First-principles data

LAK on r2SCAN geometries predicts that a Zn atom (bonded to 4 O; 2.42 Å from the defect) at interstitial H (charge -1; as a hydroxyl; nearest metals Zn at 2.4 Å, Zn at 2.4 Å, Ga at 2.7 Å, In at 3.0 Å and Zn at 3.4 Å) in InGaZnO4 in a low-density amorphous state at 5.24 g/cm³ (remark: such values missed their lab check; a learned potential made the glass; metals trap two of the electrons, and in HSE06 such forms are almost never as stable as charge +1; includes a lasting rearrangement of the glass) has a nuclear quadrupole coupling constant C_Q of ⁶⁷Zn of -18.9 MHz.
DFT-r2SCAN gives a Zn atom (bonded to 5 O at 1.89 to 2.18 Å) in amorphous oxide with a metal composition of In:Ga:Zn = 4:1:1 (quenched, defect-free, sample ID 3) (remark: such values missed their lab check; a learned potential made the glass) a nuclear quadrupole coupling constant C_Q of ⁶⁷Zn of -16.0 MHz and an asymmetry η_Q of the quadrupole coupling tensor of 0.72.
DFT-r2SCAN predicts that a Zn atom (bonded to 5 O at 1.88 to 2.29 Å) in amorphous oxide with a metal composition of In:Ga:Zn = 1:3:2 (quenched, defect-free, sample ID 2) (remark: such values missed their lab check; a learned potential made the glass) has a nuclear quadrupole coupling constant C_Q of ⁶⁷Zn of -26.2 MHz and an asymmetry η_Q of the quadrupole coupling tensor of 0.86.
r2SCAN with semicore states gives a Zn atom (bonded to 4 O at 1.96 to 2.11 Å) in amorphous In-Ga-Zn oxide (In:Ga:Zn = 1:1:2) (defect-free, quenched sample 6) (remark: such values missed their lab check; a learned potential made the glass) a nuclear quadrupole coupling constant C_Q of ⁶⁷Zn of 27.6 MHz.
HSE06 on r2SCAN geometries gives a Zn atom (bonded to 4 O; 3.21 Å from the defect) at interstitial H (charge -1; as a hydroxyl; nearest metals In at 2.3 Å, In at 2.7 Å, Zn at 2.8 Å, In at 2.8 Å and Zn at 3.0 Å) in amorphous In-Zn-O with In:Zn = 1:1 (remark: such values missed their lab check; a learned potential made the glass; it may ionize in a larger cell; metals trap two of the electrons, and in HSE06 such forms are almost never as stable as charge +1; includes a lasting rearrangement of the glass) a nuclear quadrupole coupling constant C_Q of ⁶⁷Zn of 13.9 MHz.
DFT-r2SCAN predicts that a Zn atom (neighbours O at 1.92, 2.09 and 2.13 Å; H at 1.54 Å; nearest metal Zn at 3.04 Å; 1.54 Å from the defect) at an O vacancy holding one H (charge -1; as H on metal; the missing O was bonded to 1 In, 2 Ga and 1 Zn; nearest metals Ga at 1.3 Å, In at 1.7 Å, Zn at 2.7 Å, Ga at 3.1 Å and Zn at 3.3 Å) in amorphous oxide with a metal composition of In:Ga:Zn = 2:1:3 (remark: such values missed their lab check; a learned potential made the glass; metals trap two of the electrons, and in HSE06 such forms are almost never as stable as charge +1) has a nuclear quadrupole coupling constant C_Q of ⁶⁷Zn of -37.9 MHz and an asymmetry η_Q of the quadrupole coupling tensor of 0.31.
HSE06 on r2SCAN geometries gives a Zn atom (bonded to 3 O; to 4 O without the defect; 2.76 Å from the defect) at an O vacancy holding one H (charge +1; as H on metal; the missing O was bonded to 1 In and 3 Zn; nearest metals Zn at 1.9 Å, Zn at 2.0 Å, In at 2.4 Å, Zn at 2.8 Å and Zn at 3.1 Å) in amorphous In-Zn oxide (In:Zn = 1:5) (remark: such values missed their lab check; a learned potential made the glass) a nuclear quadrupole coupling constant C_Q of ⁶⁷Zn of 48.5 MHz.
LAK on r2SCAN geometries predicts that a Zn atom (bonded to 4 O; 3.05 Å from the defect) (the lower in coupling of 2 such) at an O vacancy holding two H (charge 0; as two H on metals; the missing O was bonded to 2 Ga and 1 Zn; nearest metals Ga at 1.9 Å, Zn at 1.9 Å, Ga at 2.2 Å, Ga at 2.8 Å and In at 3.6 Å) in amorphous oxide with a metal composition of In:Ga:Zn = 2:1:1 (remark: such values missed their lab check; a learned potential made the glass; includes a lasting rearrangement of the glass; the sign means little, as η is near 1) has a nuclear quadrupole coupling constant C_Q of ⁶⁷Zn of -26.4 MHz.